Computed values

Formula, Symmetry, Functional, Volume [Å³/atom]
ordered Hf₀.₅Zr₀.₅Si₀.₅Ge₀.₅O₄, "I4̄, #82", PBE, 10.4
Pt₅CdAs, "P4/mmm, #123", PET-OMat-S (machine-learned potential), 16.8
Cd2P3, C2/m, PBEsol, 20.6
FeCo₃, "P6̄m2, #187", PBEsol, 10.5
Ge₂BiSb₃Te₈, "Pm, #6", rev-vdW-DF2, 31.6
In2Ga4P2Sb3As, P1, r2SCAN, 26.6
MgCd₄ZnSeS₅, "Pm, #6", LDA, 23.3
InAlN2, P3m1, r2SCAN, 12.9